{"formula": "tetragonal Pd2Rh", "sg": "#139", "xc": "DFT-r2SCAN", "formation energy [eV/atom]": 0.05}